Q: What does r²SCAN give for cotunnite HfO2 (biaxially strained by -1.2% in the (001) plane)?
A: The static dielectric constant is 24.0.
In the lab, HfO2 (phase not stated) shows a static permittivity of 25 (gate dielectric).

Task: estimate the GGA-PBEsol result for Br2 Cs2 F4 Ge1 [I4/mmm].
Answer: static dielectric constant 5.0

Task: estimate the GGA-PBEsol result for Al3 In2 Sb5 [Imm2] (remark: doubtful).
Answer: static dielectric constant 15.6

Q: What does r²SCAN give for BeZn3Te4 [R3m]?
A: The static dielectric constant is 9.9.

Q: What does r²SCAN+D3(BJ)-ATM give for Li1 O1 [P-6m2]?
A: The static dielectric constant is 9.0.

Task: estimate the GGA-PBEsol result for Ba2 Mo1 O8 W1 [I-4].
Answer: static dielectric constant 9.8

Q: What does r²SCAN give for K2 Mg3 Na2 P4 Zn1 [Fmm2]?
A: The static dielectric constant is 13.6.

Q: What does r²SCAN+D3(BJ) give for Hf2 La2 O5 Se2 [I4/mmm]?
A: The static dielectric constant is 15.1.